Simulation summary

At the PBEsol+DMFT level, an Y3Co2Zn(110) slab (space group P4/mmm, tetragonal) (9.4 Å slab) shows a largest screened d-shell local moment in the paramagnetic phase of 0.333 μB, a highest instantaneous on-site magnetic moment of the d electrons of 1.474 μB and a m*/m_band of 1.282.

At the PBEsol+DMFT level, Ti3Pd4Sb4 (space group I-42m) shows a largest screened d-shell local moment in the paramagnetic phase of 0.046 μB and a highest instantaneous on-site magnetic moment of the d electrons of 1.618 μB.